DFT results

We ran r2SCAN on LuFCl2 (C2/c) (at 4 GPa) and found that its maximum distance from Cl to its first-shell neighbors is 3.340 Å and its relative volume variation is -5.300 %.
We ran r²SCAN+D3(BJ) on PdSe2Br2Cl4 (P-1) (at 2 GPa) and found that its maximum distance from Cl to its first-shell neighbors is 2.310 Å and its relative volume variation is -11.73 %.
We ran r2SCAN on FrBrCl (C2/m) (at 3 GPa) and found that its maximum distance from Cl to its first-shell neighbors is 2.771 Å and its relative volume variation is -17.16 %.
When InCl (Cmcm) (-0.75% biaxial strain in the (001) plane) is calculated with r2SCAN, the maximum distance from Cl to its first-shell neighbors is 3.152 Å and the perpendicular strain ε⊥ along the (001) normal is 0.755 %.
We ran r²SCAN+D3(BJ) on Cl (P21/c) (at 1.5 GPa) and found that its maximum distance from Cl to its first-shell neighbors is 2.017 Å and its relative volume variation is -11.03 %.
We ran HSE06+D3 on Cl3F (Cmc21) (at 4 GPa) and found that its maximum distance from Cl to its first-shell neighbors is 1.968 Å and its relative volume variation is -28.96 %.
When SOCl2 (P21/m) (at 2 GPa) is calculated with r²SCAN+D3(BJ), the maximum distance from Cl to its first-shell neighbors is 2.106 Å and the relative volume variation is -13.94 %.
When CsVOBrCl3 (P1) is calculated with r2SCAN, the maximum distance from Cl to its first-shell neighbors is 2.293 Å.
When HHgCl3 (P-1) (at 3 GPa) is calculated with HSE06+D3, the maximum distance from Cl to its first-shell neighbors is 2.374 Å and the relative volume variation is -20.41 %.
We ran r2SCAN on PbN3Cl (P2_1/m) (+0.8% uniaxial strain along [001]) and found that its maximum distance from Cl to its first-shell neighbors is 3.534 Å and its average transverse strain is -0.242 %.
When BrCl (Cmcm) (-1% biaxial strain in the (100) plane) is calculated with HSE06+D3, the maximum distance from Cl to its first-shell neighbors is 2.369 Å.
When K4IBrCl2F4 (Amm2) (-4.5% biaxial strain in the (001) plane) is calculated with r2SCAN, the maximum distance from Cl to its first-shell neighbors is 2.804 Å and the perpendicular strain ε⊥ along the (001) normal is 7.390 %.
We ran HSE06 on ordered Cs0.25K0.75Cl (Cmmm) (+3% biaxial strain in the (010) plane) and found that its maximum distance from Cl to its first-shell neighbors is 3.478 Å and its perpendicular strain ε⊥ along the (010) normal is -1.002 %.
When TaGaSeCl4 (C2) (-2% uniaxial strain along [100]) is calculated with r²SCAN+rVV10, the maximum distance from Cl to its first-shell neighbors is 2.359 Å and the average transverse strain is 0.706 %.